Simulation summary

BaNi2Ga2 (space group Fddd); r2SCAN; abs(CQ) for Ni: 4.06 MHz; position of the highest-frequency peak in the nickel NQR spectrum: 2.27 MHz; electric field gradient Vzz at Ga: 9.50 ×10²¹ V/m²; electric field gradient asymmetry η at the gallium nucleus: 0.29; abs(CQ) for Ga: 39.3 MHz; position of the highest-frequency peak in the gallium NQR spectrum: 19.9 MHz
Pd5CdAs (space group P4/mmm, #123); r2SCAN; E_form: -0.4 eV/atom